At the r²SCAN+rVV10 level, (Sc, P) co-doped TiO₂ in the α-PbO₂ structure (1 Sc and 1 P on Ti sites per 16 f.u.) (most stable configuration found, fully relaxed cell) (remark: this method missed its lab check; these methods wrongly put other TiO2 phases below rutile; the α-PbO2-type cell's phonons weren't tested) shows an energy relative to the rutile phase of -42.5 meV per formula unit.
At the LDA level, anatase-phase TiO₂ with 1 Bi substituted for Ti and 1 H inserted interstitially in a cell of 16 formula units (most stable configuration found, fully relaxed cell) (remark: the same calculation in r2SCAN+rVV10 missed its lab check; the rutile cell can't hold a distortion that may lower it; these methods wrongly put other TiO2 phases below rutile) shows an energy relative to the rutile phase of -8.2 meV per formula unit.